Crystal  Space group  System  Method  Remark  Result
perovskite FeTiO3  #62  u: 7.3, double counting: following, bands: pbesol, kelvin: 600  PBEsol+DMFT at 600 K with U = 7.3 eV, paramagnetic  -  largest PM-state long-lived site magnetic moment along one axis calculated with DMFT 3.85 Bohr magnetons; maximum root-mean-square z component of the instantaneous local moment in DMFT 3.87 Bohr magnetons
La2ZnGa3  #69  -  r2SCAN meta-GGA  -  net spin moment 0.06 μ_B/atom
Ba3Si6O12N2  P-3  -  r2SCAN meta-GGA  -  bulk modulus K 78 GPa
BaTe2O6  #63  -  r2SCAN meta-GGA  -  G 38 GPa; Young's modulus (Y) 100 GPa
FeAsO3  Pnma  -  r2SCAN+U  -  density 5.44 g/cm³; energy above the convex hull of competing phases 130 meV/atom
DyMn6GaGe5  #187  -  r2SCAN meta-GGA  4f moments left out  net spin moment 0.00 μ_B/atom
CaNi2Al  #194  -  r2SCAN+rVV10  -  density 4.32 g/cm³; energy above the convex hull of competing phases 55 meV/atom; cohesive energy (E_coh) 4.27 eV atom⁻¹; DOS at the Fermi level 0.58 per eV per atom
Sc3HgN  #221  -  r2SCAN meta-GGA  -  atomic volume 17.3 A^3/atom
BiInS2(010)  #63  -  r2SCAN meta-GGA  -  ionization potential (IP) 4.76 eV
Ca3N2  Ia-3  (332) surface  r2SCAN meta-GGA  may be polar  surface energy 0.89 J/m^2
Sb6O13  Cm  (110) surface  r2SCAN+rVV10  may be polar  surface energy 1.14 J/m^2
ZnMnTi2O6  #148  -  r2SCAN+U  -  G 64 GPa; Young's modulus (Y) 172 GPa